colquiriite-type LiCaCrF6 | DFT-r2SCAN | mean binding energy of the Li: 5.19 eV per atom | swelling with the Li, against the emptied crystal: -0.5 % | mean voltage for removing all the Li: 5.19 V | energy above rivals with all the Li removed: 5 meV per atom | energy above rivals once emptied of Li: 5 meV per atom
MnFeIr4 (space group P4/mmm) | DFT-PBE | density: 17.81 g/cm³ | energy above competing phases: 27 meV/atom | cohesive energy: 6.49 eV/atom | states at Fermi level: 0.87 per eV per atom
cobalt(III) sulfide (Co2S3) (space group #146) | DFT-r2SCAN | net moment: 0.2 μB per atom
LiMnF4 (space group #12) | r2SCAN+rVV10 | largest atomic moment: 3.21 μB | magnetisation: 0.00 T | lead of parallel spins over the best other order: 0.0 meV per magnetic atom
ThPt4Ge12 (space group #204) | DFT-PBE | energy of formation: -0.4 eV per atom
gadolinium oxybromide (GdOBr) (space group #129) | r2SCAN+rVV10 | density: 6.89 g/cm³ | energy above competing phases: -133 meV/atom | cohesive energy: 6.09 eV/atom
K4CoMo4O15 (space group #147) | r2SCAN+U | net moment: 0.0 μB per atom
Si2CN (space group #58) | DFT-r2SCAN | bulk modulus: 172 GPa
LaMnON (space group #166) | DFT-r2SCAN | net moment: 0.0 μB per atom
CrRh3 (space group P63/mmc) | DFT-r2SCAN | density: 11.09 g/cm³ | energy above competing phases: 25 meV/atom | cohesive energy: 5.08 eV/atom | states at Fermi level: 1.02 per eV per atom
Na3AgS2 (space group #72) | DFT-HSE06 | calculated band gap: 3.2 eV
RbCu2I3 (space group #63) | DFT-HSE06 | calculated band gap: 3.1 eV
RhBe3 (space group #194) | DFT-PBE | bulk modulus: 163 GPa
CuCoO2 delafossite | r2SCAN+U | electronic permittivity: 9.12 | lowest optical vibration at Γ: 146 cm⁻¹ | highest vibration at Γ, with the longitudinal shift: 766 cm⁻¹
Dy4Ir7Sn6 (space group Im-3m) | DFT-r2SCAN | shear modulus: 90 GPa | Young's modulus: 226 GPa
CsMoCl4 (space group #63) | r2SCAN+U+rVV10 | largest atomic moment: 2.11 μB | magnetisation: 0.00 T | lead of parallel spins over the best other order: -32 meV per magnetic atom